Computed values

r2SCAN+rVV10 gives the (201̄) surface of Ge₂AsS₂ in C2/m, no. 12 (S-terminated, with As beneath) an out-of-plane displacement of outer sulfur atoms (positive away from the slab centre) of -0.53 angstrom.

r2SCAN+rVV10 with HSE06 band edges gives a Li substitutional on Cd (Li_Cd) in ordered Mg₀.₅Cd₀.₅Te₀.₂₅Se₀.₇₅ in C2, no. 5 (remark: further charges may be stable) a spectral width of the emission at room temperature (e⁻ capture, initial q = 0) of 0.41 eV.

r2SCAN with HSE06 band edges predicts that a Zn-on-N antisite (Zn_N) in Zn₂TaN₃ in Cmc2₁, no. 36 (site 4a at 0 0.35 0.86, in equilibrium with the phases into which the crystal would decompose) (remark: further charges may be stable) has a formation energy with the Fermi level at midgap of 5.04 eV.

r2SCAN+U predicts that the (010) surface of ZnVP₂O₇ in P2₁/c, no. 14 (Zn-terminated, with V beneath) has an E_surf of 1.04 J m-2.

r2SCAN with HSE06 band edges predicts that a Ni substitutional on In (Ni_In) in ordered In₀.₅Al₀.₅N in I4̄2d, no. 122 has a ZPL (e⁻ capture at q = +1) of 2.00 eV, a reorganisation energy λ for electron capture by a centre of charge +1 of 0.42 eV, a ⟨ħω⟩ (e⁻ capture, initial q = +1) of 72 meV, a Huang–Rhys factor (lower bound) for electron capture in the +1 charge state of 5.8, a classical energy barrier to non-radiative electron capture by the defect in charge state +1 of 1.51 eV and an emission peak energy for radiative electron capture in charge state +1 of 1.59 eV.

r²SCAN gives Mg₃IrO₆ in R3̄, no. 148 a convex hull distance ΔE_hull of 27 meV per atom, a cohesive energy of 5.00 eV/atom, a crystallographic density Dx of 5.54 g/cc and a ΔEf with SOC of -2.076 eV/atom.

r²SCAN gives a S–Sn defect pair (S_O–Sn_Zn) in wurtzite zinc oxide a metastable transition level ε(+1/0) measured from the VBM of 1.41 eV.

r²SCAN gives a randomly substituted solid solution of Cu₃V₁.₅P₀.₅O₈ in P1̄, no. 2 an alloy mixing energy E_mix of 4.0 meV per atom, a ΔH_mix/[x(1 − x)] of 0.139 eV per shared site, a net spin moment ms of 0.00 μB/atom, a crystallographic density Dx of 4.48 g/cc and a V/V_Vegard − 1 of 0.1 %.

r2SCAN+U predicts that the (001) surface of α-cobalt metavanadate (O-terminated, with V beneath) has an out-of-plane displacement of outer oxygen atoms (positive away from the slab centre) of 0.11 angstrom.

r2SCAN with HSE06 band edges predicts that interstitial H (Hᵢ) in lithium hexahydridoplatinate(IV) (Li₂PtH₆) in Fm3̄m, no. 225 (in equilibrium with the phases into which the crystal would decompose) has a formation energy (charge +1, Fermi level at VBM) of -1.22 eV, a formation energy (charge 0, Fermi level at VBM) of 1.36 eV and a formation energy (charge -1, Fermi level at VBM) of 5.03 eV.

r²SCAN gives the (201̄) surface of Cr₂VTe₄ in C2/m, no. 12 (Te-terminated, with Cr, Te and V beneath) a workfunction of 4.85 eV.

r2SCAN with HSE06 band edges gives interstitial Ni in BaNiO2 in Cmcm (in the growth that favours it most) a formation energy (charge +1, Fermi level at VBM) of 1.34 eV, a formation energy (charge 0, Fermi level at VBM) of 2.86 eV, a formation energy (charge -1, Fermi level at VBM) of 4.80 eV, a formation energy (charge -2, Fermi level at VBM) of 6.47 eV and a formation energy (charge -3, Fermi level at VBM) of 8.07 eV.

r²SCAN gives the (110) surface of Zn₃MoN₄ in Pmn2₁, no. 31 (Zn-terminated, with N and Zn beneath, from the bulk band edges) an electron affinity of 3.12 eV.

r2SCAN with HSE06 band edges gives Cr on Mg's site in Mg2Mo3O8 in P63mc (site 2b at 1/3 2/3 0, in the growth that favours it most) (remark: further charges may be stable) a formation energy with the Fermi level at midgap of 1.40 eV.

r2SCAN with HSE06 band edges gives a vacancy on the Os sublattice (V_Os) in osmium sesquisilicide (Os₂Si₃) in Pbcn, no. 60 (site 4c at 0 0.04 0.25) (remark: further charges may be stable) a photoluminescence linewidth at room temperature for recombination of a valence-band hole with the defect in charge state 0 of 0.29 eV.

r²SCAN gives the (0001) surface of Zr5AgSn3 in P63/mcm (ending in Zr (out of Zr2Ag) over Zr3Sn3) a workfunction of 3.35 eV.